| crystal | system | functional | remark | mean electrostatic potential at layer 2's atoms minus layer 1's (from the bottom) [mV] | mean electrostatic potential at layer 3's atoms minus layer 2's (from the bottom) [mV] | mean electrostatic potential at layer 4's atoms minus layer 3's (from the bottom) [mV] | mean electrostatic potential at layer 5's atoms minus layer 4's (from the bottom) [mV] |
|---|---|---|---|---|---|---|---|
| 5-layer stack of WS2 in AbA BcB CaC AbA CaC stacking | bottom-up stacking notation, uppercase anions | rev-vdW-DF2 with spin-orbit coupling | not checked against measurements | -51.7 | -60.7 | -59.8 | 50.7 |
| AbA/BcB/CaC/AbA/BcB-stacked 5L WSe₂ | bottom-up stacking notation, uppercase anions | rev-vdW-DF2 | not checked against measurements | -42.6 | -53.2 | -53.4 | -62.0 |